DFT results

At the MACE-MPA-0 (machine-learned potential) level, AlPtBa₂ (R3m) (remark: without LO-TO splitting) shows a highest Γ-point phonon frequency of 240 cm^-1. At the r2SCAN meta-GGA level, chalcopyrite CuBSe2 (I-42d) shows an optical absorption threshold at 10 per micron of 2.713 eV, a reflectance R at λ = 589 nm of 29.86 %, a refractive index n (λ = 589 nm) of 3.410, a k (589 nm) of 0.002, a refractive index n (λ = 193 nm) of 2.717 and a k (193 nm) of 1.726. According to DFT (PBEsol), Ba2Hg2AsSbF2 (P4mm) (remark: doubtful: the cell is unstable against strain in DFT) has a stiffness matrix element C11 of 84.81 GPa, a stiffness matrix element C12 of 35.10 GPa, a stiffness matrix element C13 of 35.83 GPa, a stiffness matrix element C33 of 48.25 GPa and a stiffness matrix element C44 of -21.43 GPa. According to TM, wolframite-type scandium orthotantalate (uniaxial strain ∥ [010]: +1.2%) (remark: doubtful) has an average electron effective mass of 1.92 m₀. According to SG4, Ga5Al2As5Sb2 (R3m) (+4.5% uniaxial strain along [0001]) has a volume per atom of 25 A^3/atom. According to B1WC, Na3Ag3As2 (R-3m) (+3.6% uniaxial strain along [1-100]) has a calculated energy band gap of 1.0 eV. According to HSE06 hybrid DFT, RhRu₃Y₂B₄C₂ (C222) (remark: doubtful: it includes the strain energy of another functional's geometry) has a ΔH_f of -0.4 eV per atom. At the DFT (PBEsol) level, Zr3O (R-3c) (+1.5% uniaxial strain along [11-20]) shows a near-Fermi-level density of states (DOS, window half-width ≈ 0.2 eV) of 0.453 states/eV per atom, a strain energy E_s of 1.697 meV atom⁻¹ and a σ_uniaxial (tensile > 0) of 2.094 GPa. At the r2SCAN meta-GGA level, a two-dimensional (2D) nanosheet of ordered AlSe₀.₅S₀.₅ (constrained to the Ga₂SeS lattice) shows a calculated energy band gap of 2.3 eV. At the MACE-MPA-0 (machine-learned potential) level, Pb2SnCd2Te5 (R3m) shows a ΔH_f of -0.4 eV per atom. According to PBEsol+U, GdCo2Ge2 (I4/mmm) has a near-Fermi-level density of states (DOS, window half-width ≈ 0.4 eV) of 0.702 states/eV per atom and a maximum local spin moment of 6.936 μB. According to DFT (PBEsol), Cu₂Ag₂O₃ (I4₁/amd) (remark: doubtful) has a ΔH_f of -0.4 eV per atom. At the PET-OMat-S (machine-learned potential) level, Cr₂LaSiGeC (P4mm) shows a volume per atom of 15 A^3/atom. At the DFT (PBEsol) level, LiAgVF6 (P312) (on the lattice of NaLiVF6) shows a net magnetic moment μ of 0.1 Bohr magnetons per atom. At the MACE-MPA-0 (machine-learned potential) level, ordered Ge₀.₅Sn₀.₅O₂ (C2) shows a ΔH_f of -1.6 eV per atom. At the TM level, antimony arsenide (C2/c) (remark: doubtful: the cells may differ in a second way, such as a distortion that only some of them made, so their differences needn't come from the stated change) shows a near-Fermi-level density of states (DOS, window half-width ≈ 0.4 eV) of 0.187 states/eV per atom. At the DFT (PBEsol) level, ordered In₀.₂₅Ga₀.₇₅N (R3m) shows a B_0 of 169 GPa. At the DFT (PBEsol) level, AgHfF₆ (R3̄) (remark: doubtful: it relaxed to a cell whose proportions differ from the given one's by over 8%) shows a volume per atom of 17 A^3/atom. According to PET-OMat-S (machine-learned potential), HfTa2Ge2 (P4/mbm) (-2% uniaxial strain along [110]) has a volume per atom of 17 A^3/atom. At the r2SCAN meta-GGA level, Sc2TaNbO8 (Pnc2) shows a volume per atom of 12 A^3/atom. According to r2SCAN meta-GGA, silver tetracyanoborate (P4̄3m) (pressure: 1.5 GPa) has an average electron effective mass of 2.61 m₀. According to rVV10, C₂₆H₁₈Se₂ (P1̄) (pressure: 1 GPa) (remark: doubtful) has an average electron effective mass of 5.92 m₀. At the GLLB-SC level, C₆H₁₄F₂N₂O₁₀Sn₂ (P1̄) (pressure: 3 GPa) shows a hole effective mass (harmonic mean over directions) of 2.155 m₀. At the r2SCAN+D3(BJ) level, C₂₂H₁₂S₂ (P2₁) (+3% shear deformation between [010] and [100]) (remark: doubtful: the cells may differ in a second way, such as a distortion that only some of them made, so their differences needn't come from the stated change) shows a hole effective mass (harmonic mean over directions) of 1.585 m₀. According to DFT (PBEsol), ZnHgPbTe₃ (I4mm) (pressure: 4 GPa) has a volume per atom of 26 A^3/atom. According to r2SCAN+D4, InGa6P4Sb3 (Cm) (+1.5% uniaxial strain along [010]) has a calculated E_g (direct) of 0.431 eV. At the r2SCAN meta-GGA level, SnAg₄La₅ (P4/mmm) (+3.38% shear deformation between [110] and [001]) shows an average nearest-neighbor distance ⟨d_NN⟩ of 3.260 Å, a d_min(Sn–first shell) of 3.321 Å and a maximum first-shell Sn–neighbour separation r_max of 4.044 Å. According to PET-OMAD-S (machine-learned potential), Pb₄Ag₃AuBa₂ (P4̄m2) has a lowest ω_opt(Γ) (< 0 if imaginary) of -26.90 cm^-1. According to MACE-MPA-0 (machine-learned potential), In₃Co₃Pd₂ (P6̄2m) (remark: without LO-TO splitting) has a highest Γ-point phonon frequency of 268 cm^-1. At the optB88-vdW level, BiGaCdTe (R3m) shows a near-Fermi-level density of states (DOS, window half-width ≈ 0.2 eV) of 0.057 states/eV per atom. According to evGW0@r2SCAN, YSrF₅ (P4/mmm) (constrained to the SrLaF₅ lattice) has a calculated energy band gap of 9.9 eV. According to HSE06 hybrid DFT, TlSe-type InGaTe2 (I4/mcm) has a calculated energy band gap of 0.2 eV.